DFT results

At the r2SCAN+rVV10 level, one Li atom on free-standing monolayer 1T-HfSe2 with two Se vacancies, one in each face and as close as they can be (at the transition state for passing through) shows a shortest lithium–selenium distance of 2.79 angstrom.